Simulation summary

[r²SCAN+rVV10] NaCaVO4 [Cmcm]: net magnetization = 0.00 μB per atom
[HSE06] BaSrI4 [P4/mmm]: calculated VBM–CBM gap = 3.96 eV
[HSE06] RbBaGaThTe5 [Cmc21]: calculated VBM–CBM gap = 1.26 eV
[r2SCAN] rhenium pentafluoride [I4/m]: ΔH_f = -2.29 eV/atom
[vdW-DF3-opt2] LiDyS2 [R-3m]: ρ = 4.86 g/cm^3, formation energy ΔE_cp relative to the most competing phases = 27 meV per atom
[PBE] V5SnC3H [Pmn21]: atomic volume = 10.5 Å³ per atom
[r²SCAN+rVV10] CsRaI3 [Cmcm]: ρ = 4.64 g/cm^3, formation energy ΔE_cp relative to the most competing phases = 58 meV per atom, E_coh = 3.26 eV/atom
[r2SCAN] SrMgNiH4 [P213]: elastic shear modulus = 33 GPa, E-modulus = 81 GPa
[HSEsol] Li4BaTe3 [P4/mmm]: calculated minimum direct band gap = 2.04 eV, ρ = 4.46 g/cm^3, formation energy ΔE_cp relative to the most competing phases = 22 meV per atom
[r2SCAN] Sc2Rh5BeB2 [P4/mbm]: atomic volume = 12.5 Å³ per atom
[r²SCAN+rVV10] SrInGaAs2 [P-3m1]: ΔH_f = -0.77 eV/atom
[harmonic phonons (r²SCAN+U, with PBE+U's Born charges)] MnB2O4 [I-4]: lowest optical phonon frequency at Γ from r2SCAN+U (negative if imaginary) = 176 1/cm, r2SCAN+U maximum zone-center phonon frequency without the nonanalytic correction = 984 1/cm, r2SCAN+U frequency of the lowest cell-doubling zone-boundary phonon (imaginary modes listed as negative) = 68 1/cm, largest imaginary phonon frequency (r2SCAN+U, reported as negative, 0 if none) = 0 1/cm, upper limit of the r²SCAN+U phonon spectrum = 1157 1/cm, r²SCAN+U mean phonon frequency ⟨ω⟩ = 591 1/cm
[r2SCAN] Cs5Cd2Tl11 [Amm2]: ρ = 7.39 g/cm^3, formation energy ΔE_cp relative to the most competing phases = -26 meV per atom, E_coh = 1.76 eV/atom, density of states at the Fermi level = 0.25 per eV per atom
[PBE] Li7N2F [C2/c]: ΔH_f = -0.81 eV/atom
[r2SCAN] KVO(SO4)2 [P212121]: ΔH_f = -1.86 eV/atom
[r²SCAN+U+rVV10] VO [Amm2]: ρ = 5.61 g/cm^3, formation energy ΔE_cp relative to the most competing phases = 25 meV per atom; vs experiment: VO (rock-salt, Fm-3m): density 5.758 g/cm³ (287 K)